DFT results

crystal & space group & functional & remark & result \\
\hline
C1 Cu1 Mn1 Sc2 & P4/mmm & DFT (PBEsol) & not the ground state & density 4.988 g/cm³; mean distance to the nearest neighbour 2.206 Å; lattice constant a 4.474 Å; lattice constant c 3.666 Å; mean distance from the Cu site to its 12 nearest neighbours 2.983 Å \\
Al1 N1 Nb2 & P6$_3$/mmc & DFT (r2SCAN) & - & density 6.754 g/cm³; mean distance to the nearest neighbour 2.356 Å; lattice constant a 2.986 Å; lattice constant c 14.45 Å; mean distance from the Nb site to its 3 nearest neighbours 2.196 Å \\